Calculated properties

Q: What does PBE0-D3(BJ)/SMD//B3LYP-D4 with 12 explicit outer waters give for the aqueous equilibrium [In(H2O)6]³⁺ + C5H8NO2⁻ ⇌ [In(C5H8NO2)(H2O)4]²⁺ + 2 H2O (ligand, in any protonation state: L-prolinate) (remark: the same calculation in ωB97M-V/SMD missed its lab check; the method's mean absolute error on like measurements is 3.3 log units)?
A: The log K for binding at 25 °C is 10.5.

Task: estimate the ωB97M-V/SMD//B3LYP-D4 with no outer waters result for the ligand exchange [Sc(C₂H₅NO₂)(OH)(H₂O)₄]²⁺ + C₂H₄NO₂⁻ ⇄ [Sc(C₂H₄NO₂)₂(H₂O)₃]⁺ + 2 H₂O in aqueous medium (ligand, in any protonation state: glycinate) (remark: this method missed its lab check; the method's mean absolute error on like measurements is 9.3 log units).
Answer: log K for binding at 25 °C 11.7 and standard free energy of reaction (ΔG°_r, 25 °C) -66.9 kJ/mol

Task: estimate the ωB97M-V/SMD//B3LYP-D4 with no outer waters result for the complexation equilibrium [Cu(H₂O)₄]⁺ + C₅H₁₀NO₂S⁻ ⇄ [Cu(C₅H₁₀NO₂S)(H₂O)₂] + 2 H₂O in water (ligand, in any protonation state: L-methioninate) (remark: this method missed its lab check; the method's mean absolute error on like measurements is 9.3 log units).
Answer: log K for binding at 25 °C 13.1 and standard free energy of reaction (ΔG°_r, 25 °C) -74.9 kJ/mol

Task: estimate the ωB97M-V/SMD//B3LYP-D4 with 12 explicit outer waters result for the reaction [Pt(C₂O₄)(H₂O)₂] + C₂O₄²⁻ ⇌ [Pt(C₂O₄)₂]²⁻ + 2 H₂O in aqueous solution (ligand, in any protonation state: oxalate) (remark: this method missed its lab check; the method's mean absolute error on like measurements is 2.5 log units).
Answer: log K for binding at 25 °C 4.9 and standard free energy of reaction (ΔG°_r, 25 °C) -28.0 kJ/mol

Task: estimate the ωB97M-V/SMD//B3LYP-D4 with 12 explicit outer waters result for the aqueous equilibrium [Bi(H3SiO4)(H2O)7]²⁺ + H3SiO4⁻ ⇌ [Bi(H3SiO4)2(H2O)3]⁺ + 4 H2O (ligand, in any protonation state: silicate) (remark: this method missed its lab check; the method's mean absolute error on like measurements is 2.5 log units; a structure keeps a stray imaginary mode).
Answer: log K for binding at 25 °C 10.2 and standard free energy of reaction (ΔG°_r, 25 °C) -58.4 kJ/mol

Task: estimate the ωB97M-V/SMD//B3LYP-D4 with 12 explicit outer waters result for the aqueous equilibrium [Ga(C2H3O2)2(H2O)4]⁺ + C2H3O2⁻ ⇌ [Ga(C2H3O2)3(H2O)3] + H2O (ligand, in any protonation state: acetate) (remark: this method missed its lab check; the method's mean absolute error on like measurements is 2.5 log units).
Answer: log K for binding at 25 °C 2.2 and standard free energy of reaction (ΔG°_r, 25 °C) -12.7 kJ/mol

Task: estimate the r²SCAN-D4/SMD//B3LYP-D4 with no outer waters result for the aqueous equilibrium [Cd(C3H4N2)(H2O)5]²⁺ + C3H4N2 ⇌ [Cd(C3H4N2)2(H2O)4]²⁺ + H2O (ligand, in any protonation state: pyrazole) (remark: the same calculation in ωB97M-V/SMD missed its lab check; the method's mean absolute error on like measurements is 10.1 log units).
Answer: log K for binding at 25 °C 1.4

Q: What does ωB97M-V/C-PCM//B3LYP-D4 with no outer waters give for the aqueous equilibrium [Ir(H2O)6]³⁺ + C2H3N3 ⇌ [Ir(C2H3N3)(H2O)5]³⁺ + H2O (ligand, in any protonation state: 1,2,4-triazole) (remark: the same calculation in ωB97M-V/SMD missed its lab check)?
A: The log K for binding at 25 °C is 15.6.

Task: estimate the PBE0-D3(BJ)/SMD//B3LYP-D4 with 12 explicit outer waters result for the conversion of [Au(C₃H₄N₂)(OH)] to [Au(C₃H₃N₂)₂]⁻ in water by uptake of one C₃H₃N₂⁻ anion and loss of H₂O (ligand, in any protonation state: imidazole) (remark: the same calculation in ωB97M-V/SMD missed its lab check; the method's mean absolute error on like measurements is 3.3 log units).
Answer: log K for binding at 25 °C 10.6

Task: estimate the DLPNO-CCSD(T)/CBS//B3LYP-D4 plus ωB97M-V/SMD solvation with no outer waters result for the aqueous equilibrium [Sc(H2O)7]³⁺ + Br⁻ ⇌ [ScBr(H2O)5]²⁺ + 2 H2O (remark: the same calculation in ωB97M-V/SMD missed its lab check; the method's mean absolute error on like measurements is 9.5 log units).
Answer: log K for binding at 25 °C 7.4

Q: What does ωB97M-V/SMD//B3LYP-D4 with 12 explicit outer waters give for [Ga(H₂O)₆]³⁺ + C₆H₆NO₆³⁻ ⇌ [Ga(C₆H₆NO₆)(H₂O)₂] + 4 H₂O (aq) (ligand, in any protonation state: nitrilotriacetate) (remark: this method missed its lab check; the method's mean absolute error on like measurements is 2.5 log units)?
A: The log K for binding at 25 °C is 25.7 and the standard free energy of reaction (ΔG°_r, 25 °C) is -146.5 kJ/mol.

Q: What does PBE0-D3(BJ)/SMD//B3LYP-D4 with 12 explicit outer waters give for the reaction of [Zn(H₂O)₆]²⁺ with C₂H₆O₇P₂²⁻ in water to give [Zn(C₂H₆O₇P₂)(H₂O)₄] and 2 H₂O (ligand, in any protonation state: 1-hydroxyethane-1,1-diphosphonate) (remark: the same calculation in ωB97M-V/SMD missed its lab check; the method's mean absolute error on like measurements is 3.3 log units)?
A: The log K for binding at 25 °C is 7.3.